Calculated properties

LuCu2 (space group Imma, orthorhombic), monocrystalline with (111) top facet, current flow along [1-10], zero surface specularity by r²SCAN + a Boltzmann size-effect model (remark: not checked against measurements; its bulk resistivity comes from a calculation that missed its lab check) -> thin-film resistivity at 295 K (5 nm thick) 35.8 μΩ cm, thin-film resistivity at 295 K (10 nm thick) 27.2 μΩ cm, thin-film resistivity at 295 K (20 nm thick) 22.7 μΩ cm
Ta3B4 (space group Immm, orthorhombic), (100)-oriented single crystal, current in the (100) plane at 90° to [010], completely diffuse boundary scattering at the surfaces by r²SCAN + a Boltzmann size-effect model (remark: not checked against measurements; its bulk resistivity comes from a calculation that missed its lab check) -> thin-film resistivity at 295 K (5 nm thick) 23.5 μΩ cm, thin-film resistivity at 295 K (10 nm thick) 17.4 μΩ cm, thin-film resistivity at 295 K (20 nm thick) 14.2 μΩ cm